Simulation summary

DFT (r2SCAN) gives Ca substituting for Sc in LiSc2RuO6 (P21/c) (1 in 8) (remark: not the ground state) a substitution energy of 3.07 eV.
HSEsol predicts that the (100) surface of NiCu (Pnma) (7.0 Å film) has a net spin moment of 0.41 μB/atom.
hybrid DFT (HSE06) gives the (010) face of CaZnAs (C2/m, monoclinic) (10.5 Å film) an average nearest-neighbour interatomic distance of 2.655 Å, a height difference between the highest and lowest nuclei in the film of 8.637 Å and a shortest interatomic distance of 2.450 Å.
DFT (PBEsol) gives As substituting for Ni in Ti2Ni (Fd-3m, cubic) (1 in 8) a substitution energy of -1.15 eV.
DFT (r2SCAN) predicts that the (001) face of Ti2BN (Cmcm, orthorhombic) (6.0 Å film) has a specific surface energy of 2.98 J m-2.
DFT (r2SCAN) gives Mn substituting for Cu in CuSbSe (P2_13, cubic) (25% Mn) an electronic DOS in a window of about ±0.4 eV centered on the Fermi energy of 0.401 states/eV per atom, a spin polarization near EF of -26.39 %, a total spin magnetic moment of the cell of 2.794 μ_B and a maximum local spin moment of 3.574 μ_B.
DFT (PBEsol) predicts that Mn2Au3Al (P4mm, tetragonal) has a min. optical phonon freq. at Γ (imag. as negative) of 60.48 cm-1.
r2SCAN+D3(BJ) predicts that the (110) face of Mg8Au3Sn2 (Cmmm, orthorhombic) (7.6 Å film) (remark: doubtful: it includes the strain energy of another functional's geometry) has a specific surface energy of 0.82 J m-2.
DFT (r2SCAN) predicts that Pd substituting for Ir (site 1 of 3) in Sr2MgIr4Sb3 (C222, orthorhombic) (1 in 12) has a substitution energy of -0.50 eV.
hybrid DFT (HSE06) gives the (100) surface of Ag2GaAl6 (C2/m) (12.7 Å film) (remark: doubtful: it includes the strain energy of another functional's geometry) a specific surface energy of 1.02 J m-2.
DFT (r2SCAN) gives Ca4Pd3PtIn2 (P1, triclinic) a polycrystalline transverse sound velocity of 2.052 km s⁻¹ and an elastic Debye temperature θD of 241.1 K.
v2-sregTM predicts that CaMnIrGe2 (I-4m2, tetragonal) has a net spin moment of 0.54 μB/atom.
MACE-MPA-0 (machine-learned potential) predicts that a neutral P vacancy (next to 1 Nb and 5 Ta) in ordered Ta0.5Nb0.5P (Pc, monoclinic) (32-atom cell, from the pure elements) has a formation energy E_f of 3.35 eV.
hybrid DFT (HSE06) gives the (001) face of Tl2HgBr4 (C2/m, monoclinic) (7.4 Å film) a calculated Eg (direct) of 3.488 eV.
WC predicts that the (010) face of AuSn4Sb (C2/c, monoclinic) (8.7 Å film) (remark: doubtful) has an electronic DOS in a window of about ±0.2 eV centered on the Fermi energy of 0.541 states/eV per atom.
MACE-MPA-0 (machine-learned potential) predicts that a neutral Sc vacancy in ordered ScSe0.5S0.5 (P6_3/mmc, hexagonal) (32-atom cell, from the pure elements) has a formation energy E_f of 1.18 eV.
DFT (PBEsol) predicts that As substituting for S (next to 1 In, 2 Mg and 1 Sc) in MgScInS4 (Imma) (1 in 16) (remark: doubtful) has a substitution energy of 2.73 eV.
hybrid DFT (HSE06) gives the (11-20) surface of InGa3P3As (R3m) (5.9 Å film) a calculated Eg (direct) of 1.217 eV.
DFT (r2SCAN) gives the (110) face of Ti2Ag5 (I4/mmm, tetragonal) (6.1 Å film) a specific surface energy of 1.46 J m-2.
hybrid DFT (HSE06) predicts that Sb substituting for Se in Cd2SnSe4 (I-42m, tetragonal) (1 in 20) has a lattice parameter along the a axis of 6.174 Å, a c of 11.32 Å, an average of the 3 shortest interatomic distances from the doping site of 2.799 Å and an atomic volume change ΔΩ/Ω0 of 1.240 %.
DFT (r2SCAN) gives S substituting for O (site 4 of 4) in Ba3Sn2O7 (Cmmm, orthorhombic) (1 in 14) a lattice parameter along the a axis of 4.160 Å and a c of 4.116 Å.
mBEEF predicts that Ni substituting for Pt in Zr3Pt2AuAl3 (P31m, trigonal) (1 in 6) has an electronic DOS in a window of about ±0.4 eV centered on the Fermi energy of 0.514 states/eV per atom.
DD-PBE0 gives Cu substituting for Ti in geikielite (MgTiO3) (R-3) (12.5% Cu) a total spin magnetic moment of the cell of 1 μ_B.
PBEsol+SOC predicts that the (001) surface of MnCo2 (Cmcm) (3.9 Å film) has a net spin moment of 0.80 μB/atom.
DFT (PBEsol) predicts that the (010) face of Ti3V2C5 (C2/m, monoclinic) (8.4 Å film) has a specific surface energy of 1.65 J m-2.
vdW-DF-cx gives a sheet of C2N2H5Cl (Cmc21) (1 layer) (remark: doubtful) an ionisation energy of 7.39 eV.
DFT (PBEsol) gives a thin film exposing the (10-10) face of Sr2LaAg6 (about 14 Å thick ({11-20} on the underlying hexagonal axes), with Cd for the outermost Ag) an electron work function of 3.58 eV.
DFT (PBEsol) predicts that Ti substituting for Sc (12-fold site) in Sc3Rh (Pnma) (1 in 24) has a substitution energy of 0.53 eV.
PBEsol+SOC predicts that a neutral O vacancy (next to 5 Li and 1 Np) in Li4NpO5 (I4/m, tetragonal) (30-atom cell) (remark: doubtful: the moment doesn't fit the electron count, so bands are partly filled on this k-mesh) has a total spin magnetic moment of the cell of 4.049 μ_B, a maximum local spin moment of 1.963 μ_B and a maximum absolute local orbital moment of 1.954 μ_B.
vdW-DF-cx gives In3Ag5 (Amm2, orthorhombic) (remark: doubtful: it includes the strain energy of another functional's geometry) an enthalpy of mixing ΔH_mix with respect to pure P63/mmc silver and P63/mmc indium of -34.94 meV per atom.
MS-B86bl predicts that the (110) surface of CoNi2Te2 (Ibam) (10.3 Å film) (remark: doubtful: it includes the strain energy of another functional's geometry) has a specific surface energy of 1.01 J m-2.
r2SCAN+D3(BJ) predicts that a neutral Cd vacancy in CdIn2S2Se2 (C2) (35-atom cell, from the pure elements) (remark: doubtful: it includes the strain energy of another functional's geometry) has a formation energy E_f of 4.09 eV.